First-principles data

## Cd3In2SiO8 (Cm)
WC results
remark: doubtful: it includes the strain energy of another functional's geometry
formation energy: -1.4 eV/atom

## Mg$_2$Cd$_2$Se$_3$Te (#8)
revPBE results
formation energy: -0.9 eV/atom